rVV10 run on TiSn4S10 (P-3m1) finished: unit-cell parameter a = 3.687 Å, unit-cell parameter c = 29.12 Å
r²SCAN run on Ba2TiS3Se (Immm), Te_Se, 1/5 substitution finished: unit-cell parameter a = 4.760 Å, lattice constant b = 5.038 Å, unit-cell parameter c = 15.82 Å, average distance from the dopant site to its 2 nearest neighbors = 2.684 Å, ΔV_atom/V_atom = 1.652 %